First-principles data

Formula	Symmetry	System	Functional	Remark	Result
O interstitial near the amorphous ZrO2/amorphous SiO2 interface	-	0.8 Å inside a-ZrO2 from interface 1, coordinated by 2 O (q = +2) or 3 Zr (q = -2)	r2SCAN	one site in one model; a metastable level in HSE06; the defect moves or rebonds away from this site; its depth differs with its charge; the same calculation in HSE06 missed its lab check	trap energy E_T − E_V for the +1/0 transition, with respect to the a-ZrO2 valence band 0.44 eV
Ruddlesden-Popper-type Sr3Ti2O7	-	stress-free I4/mmm structure, axes of the undistorted Ruddlesden-Popper cell, a ≤ b	PBEsol	the same calculation in r2SCAN+rVV10 missed its lab check	fraction of the a-axis ionic permittivity due to the soft mode 0.55; soft-mode fraction of the ionic dielectric tensor component ε_ion,bb 0.55
4H-SiC	P63mc	pair made of a scandium-on-silicon substitution and an oxygen-on-carbon substitution, 4H host, defect with charge -1 and Cs point-group symmetry	r2SCAN	-	⟨d(O–Si)⟩ over 2 Si neighbors of the defect O 1.675 angstrom; total magnetic moment (spin contribution) 0 Bohr magnetons
SiH3CH3* → SiH2CH3* + H* on Br-precovered, Si-terminated tetragonal MoSi2(112) (6.5 Br/nm²)	-	surface cell area 1.24 nm²	rev-vdW-DF2	not checked against measurements; the surface itself rearranges; the layer rearranges into a higher form than its reference, and a lower one may exist; the layer has a lower arrangement that the search missed	surface reaction energy ΔE, each adsorbate in its own cell -0.03 eV
Co	P63/mmc	under uniaxial strain perpendicular to (0001), in-plane lattice parameters fixed	PBEsol	past the first instability in PBEsol	lowest vibrational frequency of a small supercell strained 12% in tension (rigid translations removed, imaginary shown as negative) -1.53 THz; lowest vibrational frequency of a small supercell strained 18% in tension (rigid translations removed, imaginary shown as negative) -3.19 THz
free-standing TiO2(100) thin film (rutile, P42/mnm, 6 cation layers)	-	1 O per face swapped for 2 Cl each, both faces, 2×2 cell of area 54 Å²	r²SCAN on r²SCAN+rVV10 geometries	not checked against measurements; these methods wrongly put other TiO2 phases below rutile	energy with respect to rutile-structured (P42/mnm) bulk and isolated gas-phase HCl and H2O at 0 K 203.8 meV per cation
ZnGaInO4	P2/m	pair made of the zinc vacancy and a magnesium-on-zinc substitution, ordered cations, spin moment of 1 μB in the -1 charge state and 0 μB in the -2 charge state	r2SCAN	one charge is never the lowest (negative U); such barriers missed their lab check, and real ones can be far lower	electron capture barrier E_b (classical, CCD, initial charge state q = -1) 0.40 eV
a-In–Ga–Zn–O with cation ratio In:Ga:Zn = 1:1:2	-	Zn atom (bonded to 4 O; 3.70 Å from the defect) at an O vacancy (charge 0; the missing O was bonded to 2 In, 1 Ga and 1 Zn; nearest metals Ga at 1.6 Å, In at 1.9 Å, Zn at 2.3 Å, In at 2.7 Å and Ga at 3.0 Å)	r2SCAN	such values missed their lab check; a learned potential made the glass; includes a lasting rearrangement of the glass	⁶⁷Zn NMR quadrupolar coupling parameter C_Q -15.3 MHz; quadrupolar asymmetry parameter η_Q 0.42
gas-phase protolysis MoHCp2(OH) + H2O → MoCp2(OH)2 + H2	-	-	transition-state theory with Eckart tunneling on PBE0-D3(BJ)//ωB97X-D3(BJ)	the same calculation in ωB97M-V missed its lab check on rates	log10 rate constant (cm3 molecule-1 s-1, 100 °C, high-P limit) -38.9; log10 rate constant (cm3 molecule-1 s-1, 200 °C, high-P limit) -33.5; log10 rate constant (cm3 molecule-1 s-1, 300 °C, high-P limit) -29.9; log10 rate constant (cm3 molecule-1 s-1, 400 °C, high-P limit) -27.4
polar orthorhombic (Pca21) ZrO2 with Ce on 12.5% of the cation sites	-	(111) film at -2% biaxial strain, one quasi-random Zr28Ce4O64 cell, uniform polarization reversal through the tetragonal structure	HSE06 on r²SCAN+rVV10 geometries	not checked against measurements	energy barrier to polarisation reversal, ΔE_b 19.9 meV per formula unit
atomic H adsorbed on Rh(211) precovered with 7.5 C per nm²	-	1.07 nm² cell	rev-vdW-DF2	the surface itself rearranges; the search may have missed a lower arrangement of the layer; may include a further rebuilding of the surface	Bader charge on the adsorbate (net) -0.20 e; work-function difference between the surface with and without the adsorbate 0.04 eV; wavenumber of the stiffest harmonic adsorbate mode 1155 cm⁻¹
a-In–Ga–Zn–O with cation ratio In:Ga:Zn = 1:3:6	-	O atom (bonded to 1 Ga and 2 Zn at 1.82 to 1.93 Å), defect-free, melt-quenched sample 7	HSE06 on r²SCAN geometries	such values missed their lab check; a learned potential made the glass	¹⁷O quadrupolar coupling constant C_Q 5.27 MHz
dissociation of adsorbed Ir(C2H4) into adsorbed Ir and adsorbed C2H4 on the Ir(111) surface at an initial nitrogen coverage of 5.8 atoms/nm²	-	surface cell area 1.03 nm²	r²SCAN+rVV10//rev-vdW-DF2	the same calculation in rev-vdW-DF2 missed its lab check on clean surfaces' barriers; the surface itself rearranges; only an estimate, as no saddle converged	activation energy (E_a) relative to the adsorbed reactant state 2.17 eV; reverse activation barrier from the separately adsorbed products 1.62 eV
O vacancy with added H and F near the interface of orthorhombic Hf0.5Zr0.5O2(100) on amorphous SiO2	-	0.3 Å from interface 1, on the orthorhombic Hf0.5Zr0.5O2 side	r2SCAN	one site in one model; shallow levels aren't counted	lowest-formation-energy charge state at the VBM of orthorhombic Hf0.5Zr0.5O2 2 e; stable charge state with the Fermi level at the CBM of orthorhombic Hf0.5Zr0.5O2 -2 e
clean (100)-oriented MgO surface	-	surface Mg atom (bonded to 5 O, and to N of the adsorbate; 0.2 Å above the adsorbate-free surface's top heavy atom; one of 3 alike) beside intact adsorbed Zr(NMe2)4, adsorption density 0.71 nm⁻²	r²SCAN on r²SCAN+rVV10 geometries	-	Bader charge on Mg in the ground state 1.68 e; Mg Bader charge (core-hole state, incl. hole charge) 2.25 e; highest minus lowest initial-state Mg 2p3/2 core-level shift (CLS) among like atoms 0.09 eV
attack of H3PO4 on Si(OH)3-OAl(OH)2(H2O) (a cluster representing aluminum silicate) that breaks the Si–O bond in water	-	3 additional explicit water molecules, 1 M etchant, associative mechanism	r²SCAN-D4/SMD//B3LYP-D4	this method missed its lab check; the change with temperature is unreliable; the metal has fewer neighbors than in many solids, so may react far more easily than its film; the metal may hold too few waters; forms with a further bridge, which can be much lower, were left out	lg(k/s⁻¹) per bond from Eyring theory at 80 °C and c(etchant) = 1 mol/L 3.0; lg(k/s⁻¹) per bond from Eyring theory at 160 °C and c(etchant) = 1 mol/L 4.7